Simulation summary

amorphous InGaZnO4, Zn atom (with a share of the trapped electrons; neighbours O at 1.92 and 1.95 Å; nearest metal Ga at 2.40 Å; 4.44 Å from the defect) at an O vacancy holding one H (charge -1; as H on metal; the missing O was bonded to 2 Ga and 2 Zn; nearest metals Zn at 2.0 Å, Ga at 2.0 Å, Zn at 2.0 Å, Ga at 2.4 Å and Zn at 3.3 Å) by r²SCAN (remark: such values missed their lab check; a learned potential made the glass; metals trap two of the electrons, and in HSE06 such forms are almost never as stable as charge +1) -> ⁶⁷Zn NMR quadrupolar coupling parameter C_Q 48.1 MHz, electric-field-gradient (EFG) asymmetry η 0.25